Simulation summary

AgZnAuSiTe4 in I-4 (temperature: 300, bands: hse06, carriers: electrons, doping: 19) was studied in AMSET without the carriers' screening of phonons (r²SCAN's bands fitted to HSE06's, with spin-orbit coupling), where its Seebeck coefficient with 10¹⁹ electrons per cm³ at 300 K by AMSET equals -79 μV/K, its peak power factor with electrons at 300 K by AMSET equals 4.6 μW/(cm K²), its peak power factor with electrons at 300 K by AMSET along the best axis equals 4.6 μW/(cm K²), its ratio of the best axis's peak power factor with electrons at 300 K by AMSET to the worst axis's at that doping equals 1.0 and its peak figure of merit with electrons at 300 K for an assumed lattice equals 0.12.